Formula  Space group  Case  Functional  Work function [eV]
tetragonal SrRu₂GeAs  I4mm, no. 107  (100) surface plane, 6.3 Å film  MS-PBEl  3.81
orthorhombic Ti₅As₂S  Pbam, no. 55  (010) surface plane, 15.1 Å film  r2SCAN  3.70